Computed values

| Crystal | Symmetry | Case | Method | Remark | (+1/0) defect level above the top of the valence band [eV] | Pressure coefficient of ε(+1/0) − E<sub>V</sub> [meV/GPa] | d(E<sub>C</sub> − E<sub>T</sub>)/dp, +1/0 level [meV/GPa] |
|---|---|---|---|---|---|---|---|
| InGaZnO<sub>4</sub> (IGZO) | P2/m | (W<sub>In</sub>–V<sub>Zn</sub>) defect complex, chemically ordered cations, lowest-energy relaxed structure in each charge state | DD-r2SCAN | not checked against measurements | 3.20 | -4 | 27 |